First-principles data

[HSE06] ScAlN2 (space group P3m1), -2.4% biaxial strain in the (0001) plane: calculated lowest direct bandgap = 4.149 eV
[PBEsol] CaY2TiO6 (space group R3) (remark: doubtful): effective mass of electrons = 3.74 m_e
[HSE06] La4O (space group Pm-3m): atomic volume = 28.3 Å^3/atom
[PBEsol] CsHF (space group C2/m) (remark: doubtful): c = 8.420 Å, nearest-neighbor distance averaged over all atoms = 1.971 Å
[PBEsol] AlInGa4PAs5 (space group Pmm2): E_f = -0.32 eV/atom
[HSE06] SnGe7C2 (space group I-4m2), (100) biaxial strain, ε = -1% (remark: doubtful): density of electronic states g(E) within roughly 0.2 eV on either side of the Fermi level = 0.128 states/eV per atom
[HSE06] SrFeRhP2 (space group I-4m2): atomic volume = 17.2 Å^3/atom
[PBEsol] TaW2N3 (space group P31m) (remark: without LO-TO splitting): highest Γ-point phonon frequency = 712 cm^-1